Compound	Case	Functional	Remark	Result
gas-phase ligand exchange Sb(N(CH3)2)3 + Zn(C2H5)2 → Sb(N(CH3)2)2(C2H5) + Zn(N(CH3)2)(C2H5)	-	ωB97M-V//ωB97X-D3(BJ)	not checked against measurements	ΔH‡(298 K) relative to separated reactants on the singlet surface 40.9 kJ/mol
vapor-phase conversion of GaH2(C2H5) and SiH4 into GaH3 and SiH3CH2CH3 by exchange of ligands	-	CCSD(T)//ωB97X-D3(BJ)	not checked against measurements; its basis overbinds saddles with such heavy atoms, so the barrier is probably too low	ΔH‡(298 K) relative to separated reactants on the singlet surface 108.2 kJ/mol
gas-phase protolysis WH2Cp2 + (CH3)2NNH2 → WH(CH3N(CH3)NH)Cp2 + H2	-	PW6B95-D3(BJ)//ωB97X-D3(BJ)	the same calculation in ωB97M-V missed its lab check on activation energies	ΔH‡(298 K) relative to separated reactants on the singlet surface 257.3 kJ/mol
the gas-phase oxidative addition RhCl(CO)2 + H2S → RhH(SH)Cl(CO)2	-	ωB97M-V//ωB97X-D3(BJ)	this method missed its lab check on activation energies	ΔH‡(298 K) relative to separated reactants on the singlet surface -28.7 kJ/mol
the gas-phase protolysis Sc(MeCp)3 + HCOOH → Sc(HCOO)(MeCp)2 + MeCpH	MeCpH: 1-methylcyclopentadiene	ωB97M-V//ωB97X-D3(BJ)	this method missed its lab check on activation energies	ΔH‡(298 K) relative to separated reactants on the singlet surface -47.8 kJ/mol
gas-phase protolysis MgCp2 + N2H4 → Mg(NH2NH)Cp + CpH	-	PBE0-D3(BJ)//ωB97X-D3(BJ)	the same calculation in ωB97M-V missed its lab check on activation energies; the saddle lies below the separated products	ΔH‡(298 K) relative to separated reactants on the singlet surface 59.6 kJ/mol
gas-phase oxidative addition Ru(Me-amd)2(CO) + N2H4 → Ru(Me-amd)2(NH2)2(CO)	Me-amd: N,N'-dimethylacetamidinate	PW6B95-D3(BJ)//ωB97X-D3(BJ)	the same calculation in ωB97M-V missed its lab check on activation energies; spin-contaminated	ΔH‡(298 K) relative to separated reactants on the singlet surface 150.6 kJ/mol
gas-phase protolysis NbCp(CO)4 + HI → NbI(CO)4 + CpH	-	PW6B95-D3(BJ)//ωB97X-D3(BJ)	the same calculation in ωB97M-V missed its lab check on activation energies	ΔH‡(298 K) relative to separated reactants on the singlet surface 115.4 kJ/mol
gas-phase oxygen transfer Rh(C2H4)2(acac) + N2O → RhO(C2H4)2(acac) + N2	acac: acetylacetonate	PW6B95-D3(BJ)//ωB97X-D3(BJ)	the same calculation in ωB97M-V missed its lab check on activation energies; a far lower saddle may exist	298 K activation enthalpy for the triplet channel measured from the separated-reactant asymptote 187.2 kJ/mol
gas-phase oxidative addition NbHCp2 + CH3OH → NbH2(CH3O)Cp2	-	PW6B95-D3(BJ)//ωB97X-D3(BJ)	the same calculation in ωB97M-V missed its lab check on activation energies	ΔH‡(298 K) relative to separated reactants on the singlet surface 12.3 kJ/mol
reaction of SiH2I2 with CH3SH to form SiHI2SCH3 and H2 in the gas phase	-	r²SCAN-D4//ωB97X-D3(BJ)	the same calculation in ωB97M-V missed its lab check on activation energies	ΔH‡(298 K) relative to separated reactants on the singlet surface 143.3 kJ/mol
reaction of VCl4 with H2O2 to form V(OOH)Cl3 and HCl in the gas phase	-	CCSD(T)//ωB97X-D3(BJ)	the same calculation in ωB97M-V missed its lab check on activation energies; its basis overbinds saddles with such heavy atoms, so the barrier is probably too low	enthalpy of the doublet transition state relative to the separated reactants at 298 K 20.6 kJ/mol
Al(CH2)(CH3)2 + NH3 abstraction channel of the gas-phase Al(CH3)3 + NH2 reaction	-	ωB97M-V//ωB97X-D3(BJ)	this method missed its lab check on activation energies	enthalpy of the doublet transition state relative to the separated reactants at 298 K -32.3 kJ/mol
gas-phase oxidative addition of Si2H6 to IrH(CO)3 to form IrH(SiH3)2(CO)3	-	PBE0-D3(BJ)//ωB97X-D3(BJ)	the same calculation in ωB97M-V missed its lab check on activation energies	ΔH‡(298 K) relative to separated reactants on the singlet surface 7.2 kJ/mol
the gas-phase protolysis Si(CH3)3(N(CH3)2) + CH3CH2OH → Si(CH3)3(OCH2CH3) + HN(CH3)2	-	ωB97M-V//ωB97X-D3(BJ)	this method missed its lab check on activation energies	ΔH‡(298 K) relative to separated reactants on the singlet surface 72.2 kJ/mol
the gas-phase protolysis Ta(OH)3Cl2 + H2O → Ta(OH)4Cl + HCl	-	ωB97M-V//ωB97X-D3(BJ)	this method missed its lab check on activation energies; the saddle lies below the separated products	ΔH‡(298 K) relative to separated reactants on the singlet surface 1.5 kJ/mol
reaction of Al(C2H5)I2 with HI to form AlI3 and C2H6 in the gas phase	-	PBE0-D3(BJ)//ωB97X-D3(BJ)	the same calculation in ωB97M-V missed its lab check on activation energies	ΔH‡(298 K) relative to separated reactants on the singlet surface -1.5 kJ/mol
gas-phase ligand-exchange reaction Ta(CH3)3Cl2 + SiH3N(CH3)2 → Ta(N(CH3)2)(CH3)2Cl2 + SiH3CH3	-	PW6B95-D3(BJ)//ωB97X-D3(BJ)	not checked against measurements	ΔH‡(298 K) relative to separated reactants on the singlet surface 66.3 kJ/mol
reaction of Ti(NH2)Cl3 with NH3 to form Ti(NH2)2Cl2 and HCl in the gas phase	-	PBE0-D3(BJ)//ωB97X-D3(BJ)	the same calculation in ωB97M-V missed its lab check on activation energies; the saddle lies below the separated products	ΔH‡(298 K) relative to separated reactants on the singlet surface 48.3 kJ/mol
vapor-phase conversion of Nb(C2H5)F4 and Zn(C2H5)2 into Nb(C2H5)2F3 and Zn(C2H5)F by exchange of ligands	-	ωB97M-V//ωB97X-D3(BJ)	not checked against measurements; the saddle lies below the separated products	ΔH‡(298 K) relative to separated reactants on the singlet surface -11.8 kJ/mol
the gas-phase protolysis MoF5 + H2O2 → Mo(OOH)F4 + HF	-	CCSD(T)//ωB97X-D3(BJ)	the same calculation in ωB97M-V missed its lab check on activation energies; its basis overbinds saddles with such heavy atoms, so the barrier is probably too low	enthalpy of the doublet transition state relative to the separated reactants at 298 K -9.6 kJ/mol
reaction of TaBr2Cl3 with HCl to form TaBrCl4 and HBr in the gas phase	-	PW6B95-D3(BJ)//ωB97X-D3(BJ)	the same calculation in ωB97M-V missed its lab check on activation energies	ΔH‡(298 K) relative to separated reactants on the singlet surface 12.3 kJ/mol
reaction of Sn(CH3)Cl3 with HCl to form SnCl4 and CH4 in the gas phase	-	PW6B95-D3(BJ)//ωB97X-D3(BJ)	the same calculation in ωB97M-V missed its lab check on activation energies	ΔH‡(298 K) relative to separated reactants on the singlet surface 141.4 kJ/mol
reaction of BCl2OCH3 with CH3OH to form BCl(OCH3)2 and HCl in the gas phase	-	r²SCAN-D4//ωB97X-D3(BJ)	the same calculation in ωB97M-V missed its lab check on activation energies	ΔH‡(298 K) relative to separated reactants on the singlet surface 9.0 kJ/mol
gas-phase reaction Hf(CH3)2Cp2 + SiH3OSiOSiH3 → Hf(Si(CH3)(OSiH3)2)(CH3)Cp2	second reactant: a molecular model of a twofold Si, which is a silylene; surface modeled: silica	ωB97M-V//ωB97X-D3(BJ)	not checked against measurements	ΔH‡(298 K) relative to separated reactants on the singlet surface -18.0 kJ/mol
gas-phase oxidative addition of SiH2Cl2 to IrCl(CO)3 to form IrH(SiHCl2)Cl(CO)3	-	CCSD(T)//ωB97X-D3(BJ)	the same calculation in ωB97M-V missed its lab check on activation energies; its basis overbinds saddles with such heavy atoms, so the barrier is probably too low	ΔH‡(298 K) relative to separated reactants on the singlet surface 17.4 kJ/mol
gas-phase oxidative addition of CH3OH to Rh(CH2CHCH2)(CO) to form RhH(CH2CHCH2)(CH3O)(CO)	-	CCSD(T)//ωB97X-D3(BJ)	the same calculation in ωB97M-V missed its lab check on activation energies; its basis overbinds saddles with such heavy atoms, so the barrier is probably too low	ΔH‡(298 K) relative to separated reactants on the singlet surface 33.1 kJ/mol
the gas-phase protolysis Al(CH3)3 + PH3 → Al(CH3)2(PH2) + CH4	-	r²SCAN-D4//ωB97X-D3(BJ)	the same calculation in ωB97M-V missed its lab check on activation energies	ΔH‡(298 K) relative to separated reactants on the singlet surface 55.6 kJ/mol
gas-phase ligand exchange Pt(CH3)2(cod) + SiCl4 ⟶ Pt(CH3)Cl(cod) + SiCl3CH3	cod: 1,5-cyclooctadiene	ωB97M-V//ωB97X-D3(BJ)	not checked against measurements; part of the path wasn't followed, so the barrier may be higher	ΔH‡(298 K) relative to separated reactants on the singlet surface 120.4 kJ/mol
vapor-phase conversion of SiH2I2 and SiCl(CH3)3 into SiHClI2 and SiH(CH3)3 by exchange of ligands	-	r²SCAN-D4//ωB97X-D3(BJ)	not checked against measurements	ΔH‡(298 K) relative to separated reactants on the singlet surface 166.5 kJ/mol
gas-phase protolysis Rh(EtCp)(cod) + HCOOH → Rh(HCOO)(cod) + EtCpH	EtCpH: 1-ethylcyclopentadiene, cod: 1,5-cyclooctadiene	PBE0-D3(BJ)//ωB97X-D3(BJ)	the same calculation in ωB97M-V missed its lab check on activation energies; part of the path wasn't followed, so the barrier may be higher	ΔH‡(298 K) relative to separated reactants on the singlet surface 92.4 kJ/mol
the gas-phase protolysis ZrCl4 + HBr → ZrBrCl3 + HCl	-	ωB97M-V//ωB97X-D3(BJ)	this method missed its lab check on activation energies	ΔH‡(298 K) relative to separated reactants on the singlet surface 25.7 kJ/mol